Task: estimate the MACE-MPA-0+D3(BJ) (machine-learned potential) result for In₂GaAlO₆ in Cm, No. 8.
Answer: heat of formation -2.1 eV per atom

Q: What does DFT (LDA) give for ordered WS₀.₂₅Se₁.₇₅ in P3m1, No. 156 (remark: doubtful: it includes the strain energy of another functional's geometry)?
A: The heat of formation is -0.6 eV per atom.

As measured, SiO2 (P41212) has a formation enthalpy of -907.6 kJ/mol (α-cristobalite, 298.15 K).
Q: What does SevenNet-l3i5 (machine-learned potential) give for α-cristobalite SiO₂?
A: The heat of formation is -2.8 eV per atom.

Task: estimate the PBE+D3(BJ) result for Sb₂Te₂ClI in P3m1, No. 156.
Answer: heat of formation -0.4 eV per atom

Q: What does DFT-PBEsol give for Fe₂Co₃Ni₃ in P-4m2, No. 115 (remark: doubtful: it includes the strain energy of another functional's geometry)?
A: The heat of formation is 0.0 eV per atom.

Q: What does PET-OMat-S (machine-learned potential) give for Au₅CuSn₂ in Pmm2, No. 25 (remark: doubtful: it relaxed to a cell whose proportions differ from the given one's by over 8%)?
A: The heat of formation is -0.1 eV per atom.

Task: estimate the PET-OMat-S (machine-learned potential) result for TaIrCo₂ in P4/mmm, No. 123.
Answer: heat of formation -0.4 eV per atom

Q: What does DFT-PBEsol give for AgHgAsO₃ in Cc, No. 9?
A: The heat of formation is -0.6 eV per atom.